PBEsol run on rhombohedral Rb2TeCl3I3 (No. 160), at the lattice parameters of Cs2TeCl3I3 finished: mean nearest-neighbour distance = 2.924 Å, average nearest-neighbor distance at the 12-coordinate Rb site = 3.963 Å
PBE run on trigonal Cd2SrSb2 (No. 164), (10-10) biaxial strain, ε_∥ = +2.25%, ε_⊥ = 0 finished: mean nearest-neighbour distance = 3.035 Å, minimum first-shell distance around Sb = 2.932 Å, maximum first-shell Sb–neighbour separation r_max = 3.475 Å
PBEsol run on monoclinic Hf3Si3N8 (No. 5), at the lattice parameters of Si3Ge3N8 finished: mean nearest-neighbour distance = 1.792 Å, average nearest-neighbor distance at the 4-coordinate Hf site = 2.037 Å
PBEsol run on trigonal WSiC2 (No. 156), uniaxially strained by -1.5% along [11-20], zero transverse strain finished: mean nearest-neighbour distance = 1.923 Å, minimum first-shell distance around W = 2.007 Å, maximum first-shell W–neighbour separation r_max = 2.121 Å
PBEsol run on cubic BiZrLaKO6 (No. 216) (remark: doubtful) finished: mean nearest-neighbour distance = 2.246 Å, average nearest-neighbor distance at the 6-coordinate Zr site = 2.048 Å
PBEsol run on rhombohedral SnTiZn2O6 (No. 146), at the lattice parameters of Cd2TiSnO6 finished: mean nearest-neighbour distance = 1.967 Å, average nearest-neighbor distance at the 6-coordinate Zn site = 2.354 Å
PBEsol run on orthorhombic InCuAg (No. 74), at the lattice parameters of AgCuHg finished: mean nearest-neighbour distance = 2.672 Å, average nearest-neighbor distance at the 16-coordinate In site = 3.106 Å
PBEsol run on monoclinic PdCo (No. 6), sheared by +4.5% between the [001] and [010] axes finished: mean nearest-neighbour distance = 2.505 Å, minimum first-shell distance around Co = 2.433 Å, maximum first-shell Co–neighbour separation r_max = 2.810 Å
PBEsol run on Mn2TeO6 (P42/mnm), -3% uniaxial strain along [110], other dimensions held finished: mean nearest-neighbour distance = 1.911 Å, minimum first-shell distance around Mn = 1.883 Å, maximum first-shell Mn–neighbour separation r_max = 1.951 Å
PBE run on tetragonal HfCo2Si2 (No. 139), (001) biaxial strain, ε_∥ = -4.5%, ε_⊥ = 0 finished: mean nearest-neighbour distance = 2.305 Å, minimum first-shell distance around Hf = 2.768 Å, maximum first-shell Hf–neighbour separation r_max = 2.998 Å
PBE run on Cu7Co (Pmmm), on the lattice of Fe7Co finished: mean nearest-neighbour distance = 2.428 Å, average nearest-neighbor distance at the 12-coordinate Cu site = 2.482 Å
PBEsol run on FeAs (Pnma), on the lattice of FeP finished: mean nearest-neighbour distance = 2.206 Å, average nearest-neighbor distance at the 8-coordinate As site = 2.350 Å
PBEsol run on Mg2H2GeO5 (Imm2), +4.5% shear strain between [010] and [001] finished: mean nearest-neighbour distance = 1.523 Å, minimum first-shell distance around Ge = 1.741 Å, maximum first-shell Ge–neighbour separation r_max = 1.791 Å
PBE run on trigonal Al3CuPt (No. 156), (0001) biaxial strain, ε_∥ = +2%, ε_⊥ = 0 finished: mean nearest-neighbour distance = 2.507 Å, minimum first-shell distance around Al = 2.468 Å, maximum first-shell Al–neighbour separation r_max = 3.161 Å
PBE run on cubic YCa (No. 221), uniaxially strained by -3% along [110], zero transverse strain finished: mean nearest-neighbour distance = 3.521 Å, minimum first-shell distance around Ca = 3.521 Å, maximum first-shell Ca–neighbour separation r_max = 3.593 Å
r2SCAN run on tetragonal In4NP2Sb (No. 115), sheared by +6.75% between the [001] and [100] axes finished: mean nearest-neighbour distance = 2.468 Å, minimum first-shell distance around In = 2.291 Å, maximum first-shell In–neighbour separation r_max = 2.801 Å
r2SCAN+rVV10 run on hexagonal SiC (No. 187), uniaxially strained by +2% along [1-100], zero transverse strain finished: mean nearest-neighbour distance = 1.792 Å, minimum first-shell distance around C = 1.792 Å, maximum first-shell C–neighbour separation r_max = 1.803 Å
PBEsol run on Mg4CdZnAs4 (Pm), -1.5% biaxial strain in the (100) plane, other dimensions held finished: mean nearest-neighbour distance = 2.610 Å, minimum first-shell distance around Cd = 2.652 Å, maximum first-shell Cd–neighbour separation r_max = 3.030 Å
PBEsol run on trigonal Al2GaN3 (No. 156), (11-20) biaxial strain, ε_∥ = +2%, ε_⊥ = 0 finished: mean nearest-neighbour distance = 1.926 Å, minimum first-shell distance around N = 1.918 Å, maximum first-shell N–neighbour separation r_max = 1.989 Å
PBEsol run on ZrMo2S6, sheet, on the lattice of ZrSn2S6 finished: mean nearest-neighbour distance = 2.462 Å, vertical height h between the lowest and highest atoms = 3.093 Å, average nearest-neighbor distance at the 6-coordinate Mo site = 2.490 Å
PBE run on tetragonal ordered Cd0.2Zn0.8S (No. 119), (110) biaxial strain, ε_∥ = +3%, ε_⊥ = 0 finished: mean nearest-neighbour distance = 2.431 Å, minimum first-shell distance around Cd = 2.591 Å, maximum first-shell Cd–neighbour separation r_max = 2.591 Å
PBEsol run on trigonal GaIn2P2Sb (No. 156), sheared by +4.5% between the [0001] and [11-20] axes finished: mean nearest-neighbour distance = 2.495 Å, minimum first-shell distance around P = 2.356 Å, maximum first-shell P–neighbour separation r_max = 2.577 Å
PBEsol run on monoclinic Cd2PbS3 (No. 9), uniaxially strained by -3.6% along [010], zero transverse strain finished: mean nearest-neighbour distance = 2.528 Å, minimum first-shell distance around Cd = 2.485 Å, maximum first-shell Cd–neighbour separation r_max = 2.513 Å
PBEsol run on hexagonal FeSc6Sb2 (No. 189), (0001) biaxial strain, ε_∥ = -3%, ε_⊥ = 0 finished: mean nearest-neighbour distance = 2.742 Å, minimum first-shell distance around Fe = 2.567 Å, maximum first-shell Fe–neighbour separation r_max = 2.567 Å